Calculated properties

crystal; symmetry; method; small-sphere absorption in water over the 400–700 nm range [μm²/μm³]; small-sphere absorption in water over the 700–1350 nm range [μm²/μm³]
SrCuIn5; P4/mmm; r2SCAN meta-GGA; 12; 2.8
ScSnO2; R-3m; r2SCAN meta-GGA; 53; 0.81
SrLa5Au6; Cmmm; r2SCAN meta-GGA; 36; 7.3
MnNiPtAl; I-4m2; r2SCAN meta-GGA; 20; 6.6
antiperovskite Nd3PbN; Pm-3m; r2SCAN+rVV10; 17; 6.4
LaRh2Al2; I4/mmm; r2SCAN meta-GGA; 16; 5.6
Sr2Ir3Ge; R-3m; r2SCAN meta-GGA; 21; 4.0
Ag5ZnGa2; Immm; r2SCAN meta-GGA; 13; 2.4
Ca4GaSnN2; Amm2; r2SCAN meta-GGA; 22; 4.7
CaAu8Sn3; R3m; r2SCAN meta-GGA; 16; 4.0
NiRu3As8; P2/m; r2SCAN meta-GGA; 6.1; 2.8
RhIrPdPt; R3m; r2SCAN meta-GGA; 9.1; 1.8
Rh2Zn3Sn2; P6_3/mmc; r2SCAN meta-GGA; 20; 7.5
Gd2Pd6Si; R-3m; r2SCAN meta-GGA; 16; 6.3
SrMo6Te6; P-6; r2SCAN+rVV10; 6.9; 1.8
Pd5Ga2Al; Pbam; r2SCAN meta-GGA; 21; 4.2
CaY2Bi2; P4/mbm; r2SCAN+rVV10; 13; 5.8
La3Pd6Ag2; Im-3m; r2SCAN meta-GGA; 16; 4.9
Sr3Nb2O7; I4/mmm; r2SCAN meta-GGA; 5.8; 46
YAu3Ga2; C2/m; r2SCAN meta-GGA; 17; 4.0
Cu6GaSi; P-6m2; r2SCAN meta-GGA; 23; 2.1
Y5Ag2Ga2; Cmce; r2SCAN meta-GGA; 25; 6.0
HfCu4In; F-43m; r2SCAN meta-GGA; 14; 1.9
Sc2TiRu5Si2; P4/mbm; r2SCAN meta-GGA; 8.9; 4.7
Ti3Mn3Ge2Si; P-62m; r2SCAN meta-GGA; 14; 4.6
La6Sn3N2; I4/mmm; r2SCAN meta-GGA; 14; 5.9
ordered Hf0.5Zr1.5SnN; P3m1; r2SCAN meta-GGA; 15; 5.7
Ti6CON; P42nm; r2SCAN meta-GGA; 15; 6.2
Ta2NbTe6; C2/m; r2SCAN+rVV10; 13; 7.0
Ag2AuF; R3m; r2SCAN meta-GGA; 40; 1.1
Sc3NSe; Cmcm; r2SCAN meta-GGA; 22; 8.1
Ca2CuAl; Amm2; r2SCAN meta-GGA; 39; 5.9